model 2 of the a-HfO₂/a-SiO₂ interface with a nearby oxygen vacancy, 5.3 Å into the amorphous SiO2 from interface 1, total charge 0, reaction: Si-Si + a free H atom → Si• + H-Si, or a bridge of H by HSE06 + transition-state theory with a kT/h prefactor (remark: one path at one site in one model; not checked against measurements) → log10(k_rev/s⁻¹) with zero-point energy correction at 125 °C -7.2, log10(k_rev/s⁻¹) with zero-point energy correction at 400 °C 1.2
near-interface O vacancy in GeO₂/Ge(001), 1.9 Å into the amorphous GeO2 from interface 1, total charge 0, reaction: Ge-Ge + HF → Ge-F + H-Ge by HISS + transition-state theory with a kT/h prefactor (remark: one path at one site in one model; the products have a lower arrangement; not checked against measurements) → log10(k_rev/s⁻¹) with zero-point energy correction at 125 °C -6.5, log10(k_rev/s⁻¹) with zero-point energy correction at 400 °C 1.6
Si₂Ge-back-bonded Ge dangling bond near the interface of SiO₂ with strain-free Si₀.₅Ge₀.₅(001), 0.9 Å into the Si0.5Ge0.5 from interface 1, total charge 0, reaction: Ge-H → H in one of that atom's back bonds by r2SCAN + transition-state theory with a kT/h prefactor (remark: one path at one site in one model; the products have a lower arrangement; the same calculation in HSE06 missed its lab check) → log10(k_rev/s⁻¹) with zero-point energy correction at 125 °C 10.6, log10(k_rev/s⁻¹) with zero-point energy correction at 400 °C 11.8
SiO₂ on Si₀.₇₅Ge₀.₂₅(110) pseudomorphic to Si, Si dangling bond (backed by three Si, a centre of the Pb family) near the interface, 0.9 Å into the Si0.75Ge0.25 from interface 1, total charge 0, reaction: Si• + NH3 → Si-NH2 + H by r2SCAN + transition-state theory with a kT/h prefactor (remark: one path at one site in one model; the bonds that change differ from those named; the released atom ends up bonded, not free; the products have a lower arrangement; not checked against measurements) → log10(k_rev/s⁻¹) with zero-point energy correction at 125 °C 10.7, log10(k_rev/s⁻¹) with zero-point energy correction at 400 °C 11.8
trivalent silicon defect bonded to three oxygen atoms near the SiO₂/Si(001) interface in model 3, 3.6 Å into the amorphous SiO2 from interface 2, total charge 0, reaction: Si• + H2O → Si-OH + H by r2SCAN+rVV10 + transition-state theory with a kT/h prefactor (remark: one path at one site in one model; the bonds that change differ from those named; the products have a lower arrangement; not checked against measurements) → log10(k_rev/s⁻¹) with zero-point energy correction at 125 °C 4.3, log10(k_rev/s⁻¹) with zero-point energy correction at 400 °C 8.1
regular O atom near the interface of amorphous SiO2 on rutile SnO2(101), 3.7 Å into the amorphous SiO2 from interface 1, total charge +1, reaction: O-H → H on another O, sought towards the channel's middle by r2SCAN + transition-state theory with a kT/h prefactor (remark: one path at one site in one model; a higher saddle may be missing; not checked against measurements) → log10(k_rev/s⁻¹) with zero-point energy correction at 125 °C -1.9, log10(k_rev/s⁻¹) with zero-point energy correction at 400 °C 4.4